formula; space group; case; theory; remark; result
Ru3Al2Sn; P-3m1; -; DFT-HSE06; -; "DOS within ~0.2 eV of EF 0.325 states/eV per atom; Hill shear modulus 123.8 GPa; modulus of elasticity (Hill average) 313.3 GPa; elastic constant C11 383.9 GPa; elastic constant C12 141.1 GPa; elastic constant C13 144.5 GPa"
In4BPAs4; Imm2; -; DFT (LDA); -; DOS within ~0.2 eV of EF 0.094 states/eV per atom
WRuCoPt; Pmmm; lattice parameters set to WRuCoNi values; r2SCAN+rVV10; -; "DOS within ~0.2 eV of EF 0.464 states/eV per atom; mean Fermi speed 4.408 10⁵ m/s; spin polarization near EF 6.95 %; max. atomic spin moment ms 1.021 μB"
Heusler MnCo2Ti; Fm-3m; lattice parameters set to MnCo2Sn values; revTPSS; doubtful; "DOS within ~0.2 eV of EF 0.470 states/eV per atom; mean Fermi speed 3.362 10⁵ m/s; spin polarization near EF 70.15 %; max. atomic spin moment ms 3.234 μB"